Simulation summary

When the reaction Si-H* + SiHCl3 → Si-SiCl3* + H2 on Si(110), with one H on each top Si atom (1.25 nm² cell) is calculated with r2SCAN+rVV10 (remark: this method missed its lab check on barriers), the barrier height measured from the adsorbed state is 2.51 eV and the transition-state energy relative to the separated reactants is 2.22 eV.
When the reaction hexyne → C6H9* + H* (by C-H scission; hexyne = 3-hexyne) on clean (111) facet of Cu (0.88 nm² cell) is calculated with r2SCAN+rVV10 (remark: this method missed its lab check on barriers), the barrier height measured from the adsorbed state is 1.20 eV and the transition-state energy relative to the separated reactants is -0.71 eV.
When the reaction N-H* + Ge2H6 → N-GeH2(GeH3)* + H2 on a-Si$_{2}$N$_{2}$O with NH$_{2}$, OH and NH surface densities of 1.7, 3.4 and 3.4 nm⁻² (1.18 nm² cell) is calculated with optB88-vdW//r2SCAN+rVV10 (remark: r2SCAN+rVV10 missed its lab check on barriers; its edge-sharing tetrahedra may be unusually reactive; one patch of a glass that a learned potential made; the slab has a lower form), the barrier height measured from the adsorbed state is 1.77 eV and the transition-state energy relative to the separated reactants is 1.20 eV.
We ran optB88-vdW//r2SCAN+rVV10 on the reaction AlEt3 → C6H14Al* + H* (by C-H scission; AlEt3 = triethylaluminium) on clean (110) facet of Mo (1.12 nm² cell) (remark: r2SCAN+rVV10 missed its lab check on barriers; a lower path may exist) and found that its barrier height measured from the adsorbed state is 0.46 eV and its transition-state energy relative to the separated reactants is -1.73 eV.
When the reaction C6H15Si* + H2 → C6H16Si + H* at a full inhibitor layer of butyl(dimethylamino)dimethylsilane (bound by SiMe2(nBu)(NMe2) + H* → SiC6H15* + C2H7N; 0.7 per nm²) on methylated a-SiO$_{2}$ slab modeling SiOCH, bearing 2.8 Si-CH$_{3}$ groups and 1.4 OH groups per nm² (1.45 nm² cell) is calculated with r2SCAN+rVV10 (remark: this method missed its lab check on layers' densities and losses; one patch of a glass that a learned potential made; the slab may have a lower form), the barrier height measured from the adsorbed state is 2.58 eV, the transition-state energy relative to the separated reactants is 2.55 eV, the ΔE$_{rxn}$ (separated reactants → adsorbed products) is 1.08 eV, the energy of the separated products relative to the separated reactants is 1.66 eV and the E$_{des}$ of the gaseous product is 0.58 eV.
We ran ωB97M-V//r2SCAN+rVV10 on the reaction C3H9Si* + H2 → C3H10Si + H* at a full inhibitor layer of (diethylamino)trimethylsilane (bound by SiMe3(NEt2) + H* → SiC3H9* + C4H11N; 2.7 per nm²) on amorphous Al$_{2}$O$_{3}$ film surface with an areal OH density of 7.2/nm² (1.11 nm² cell) (remark: r2SCAN+rVV10 missed its lab check on layers' densities and losses; one patch of a glass that a learned potential made; the slab has a lower form) and found that its barrier height measured from the adsorbed state is 2.29 eV, its transition-state energy relative to the separated reactants is 2.21 eV, its ΔE$_{rxn}$ (separated reactants → adsorbed products) is 1.06 eV, its energy of the separated products relative to the separated reactants is 1.49 eV and its E$_{des}$ of the gaseous product is 0.43 eV.
We ran RPBE//r2SCAN+rVV10 on the reaction SiH2Cl2(g) → SiHCl2* + H* (dissociative adsorption) at the two atoms of one dimer (bare Ge and bare Ge) on clean Si(001)-2×1, with its top two layers of Ge (2.36 nm² cell) (remark: r2SCAN+rVV10 missed its lab check on barriers) and found that its ΔE‡ (from the adsorbed state) is 0.69 eV, its transition-state energy relative to the separated reactants is 0.87 eV, its activation energy of the reverse reaction is 1.64 eV and its effective energy barrier (largest climb from any state to any later state on the path) is 0.87 eV.
We ran r2SCAN+rVV10 on the reaction hexyne → C6H9* + H* (by C-H scission, with the H going to the surface's N; hexyne = 3-hexyne) on clean (100) surface of TiN (1.16 nm² cell) (remark: this method missed its lab check on barriers) and found that its barrier height measured from the adsorbed state is 1.26 eV and its transition-state energy relative to the separated reactants is 0.12 eV.
When the reaction H2(g) + Cl* → H* + HCl(g) (exchange with a surface group; the two bonds swap partners) at a surface Si atom on 4H-SiC(0001) with all other sites capped by H (a neighbouring Si bears H, 0.98 nm² cell) is calculated with ωB97M-V//r2SCAN+rVV10 with a CCSD(T) cluster correction (remark: not checked against measurements), the ΔE‡ (from the adsorbed state) is 2.90 eV, the transition-state energy relative to the separated reactants is 2.85 eV and the E$_{a}$,rev (from adsorbed products) is 1.99 eV.
When the reaction Mo(PhEt)2 → C16H19Mo* + H* (by C-H scission; Mo(PhEt)2 = bis(ethylbenzene)molybdenum) at a full inhibitor layer of butanethiol (bound by BuSH → C4H9* + S* + ½ H2; 2.7 per nm²), less one molecule per cell, on clean (110) facet of W (1.48 nm² cell) is calculated with rev-vdW-DF2//r2SCAN+rVV10 (remark: not checked against measurements), the barrier height measured from the adsorbed state is 0.42 eV.
When the reaction N-AlMe2* + NH3 → N-AlMe(NH2)* + CH4 (co-reactant's ligand exchange; following N-H* + AlMe3 → N-AlMe2* + CH4; the grafted Al is bonded to one N and one NH2 of the surface) on AlN(10-10) with adsorbed NH$_{2}$ (one per top Al) and H (one per top N) (0.93 nm² cell) is calculated with ωB97M-V//r2SCAN+rVV10 (remark: r2SCAN+rVV10 missed its lab check on barriers; a higher saddle may lie on the way), the ΔE‡ (from the adsorbed state) is 1.82 eV, the transition-state energy relative to the separated reactants is 1.44 eV and the E$_{a}$,rev (from adsorbed products) is 2.09 eV.
When the reaction CoCp2 → C10H9Co* + H* (by C-H scission; CoCp2 = bis(cyclopentadienyl)cobalt) at a full inhibitor layer of (dimethylamino)trimethylsilane (bound by SiMe3(NMe2) → SiC5H14N* + ½ H2; 2.0 per nm²) on clean (0001) facet of Co (1.47 nm² cell) is calculated with rev-vdW-DF2//r2SCAN+rVV10 (remark: not checked against measurements; its electronic state is in doubt; the inhibitors move aside, over an unknown barrier), the barrier height measured from the adsorbed state is 0.39 eV and the ΔE$_{rxn}$ (separated reactants → adsorbed products) is -0.84 eV.
When the reaction OH* + Hacac → acac* + H2O (Hacac = acetylacetone (enol)) on amorphous Ta$_{2}$O$_{5}$ film surface with an areal OH density of 4.7/nm² (1.27 nm² cell) is calculated with r2SCAN+rVV10 (remark: this method missed its lab check on barriers; one patch of a glass that a learned potential made; the slab has a lower form), the barrier height measured from the adsorbed state is 0.30 eV and the transition-state energy relative to the separated reactants is -1.07 eV.
When the etch step (*Cl)2(*O)(*OH)TiCl2 → the surface without it + TiCl4(g) (TiCl4 leaving; once the site has reacted with 4 HCl) on bare anatase TiO2(101) (1.16 nm² cell) is calculated with ωB97M-V//r2SCAN+rVV10 (remark: not checked against measurements; the saddle covers only part of the step; the saddle may be that of another motion), the E$_{act}$ is 1.23 eV, the reverse activation barrier relative to the adsorbed products is 0.08 eV and the overall activation barrier including product desorption (maximum energy increase from any state to a subsequent one) is 1.86 eV.
We ran PBE0-D3(BJ) on r2SCAN+rVV10 geometries on the reaction Si-C + H2O → Si-OH + H-C of one molecule with one Si-C bond in a-SiBCN (8 at.% H, Si$_{28}$B$_{24}$N$_{54}$C$_{8}$H$_{10}$ supercell) (at one 1.82 Å bond picked for a low transition state, with the attacked Si bonded to 3 N and 1 C, and the leaving C to 1 B and 2 Si at angles of 106° and 133° to the bond) (remark: barely checked against measurements; the glass is a bond-switching model; other bonds change too; this glass's gap and easiest reactions may be those of defects; probably about 0.2 eV too low, to judge by coupled cluster on molecules; the attacked bond doesn't fully break) and found that its activation barrier ΔE‡ referenced to the molecule's most stable precursor state at the bond is 0.86 eV.
When the reaction N-H* + Hf(NMe2)4 → N-Hf(NMe2)3* + HNMe2 (first ligand exchange) on amorphous Si3N4 with 4.3 NH2 and 4.3 NH per nm² (1.16 nm² cell) is calculated with RPBE//r2SCAN+rVV10 (remark: r2SCAN+rVV10 missed its lab check on barriers; a more strongly bound state lies off this path; its edge-sharing tetrahedra may be unusually reactive; one patch of a glass that a learned potential made), the ΔE‡ (from the adsorbed state) is 0.40 eV.
When the reaction Ge2H6(g) + H* → GeH3* + GeH4(g) (exchange with a surface group; the molecule's Ge atom gives one of its own H atoms to the leaving group, and takes the surface's) at a surface Ge atom on Ge(001) surface with a 2×1 surface unit cell and H termination (2.56 nm² cell) is calculated with ωB97M-V//r2SCAN+rVV10 with a CCSD(T) cluster correction (remark: not checked against measurements), the ΔE‡ (from the adsorbed state) is 1.84 eV, the transition-state energy relative to the separated reactants is 1.32 eV, the E$_{a}$,rev (from adsorbed products) is 1.95 eV and the effective energy barrier including the desorption step (largest climb from any state to any later state) is 1.84 eV.
We ran RPBE//r2SCAN+rVV10 on the ligand transfer O* + COCl2 → O-COCl* + Cl*, which hands Cl to a top Hf atom (originally bonded to 5 O) on bare amorphous HfO2 (1.19 nm² cell) (remark: not checked against measurements; one patch of a glass that a learned potential made) and found that its barrier height measured from the adsorbed state is 0.27 eV, its transition-state energy relative to the separated reactants is 0.29 eV and its activation energy of the reverse reaction is 2.24 eV.
When the reaction O-H* + Ru(tmm)(CO)3 → O-Ru(CO)3(tmm·H)* (Ru(tmm)(CO)3 = tricarbonyl(trimethylenemethane)ruthenium) on OH-covered Cu$_{2}$O(100) (5.6 bridging OH per nm²), a model for native Cu oxide (1.43 nm² cell) is calculated with optB88-vdW//r2SCAN+rVV10 (remark: r2SCAN+rVV10 missed its lab check on barriers), the barrier height measured from the adsorbed state is 0.91 eV and the transition-state energy relative to the separated reactants is 0.17 eV.
When the etch step *ReO2 + *O → ReO3(g) (the Re is an adatom, and takes O from the terrace) on Re(0001) with 8.6×10¹⁴ O/cm² on its terrace (1.05 nm² cell) is calculated with rev-vdW-DF2//r2SCAN+rVV10 (remark: not checked against measurements; a higher saddle may lie on the way), the E$_{act}$ is 1.14 eV and the reverse activation barrier relative to the adsorbed products is 0.47 eV.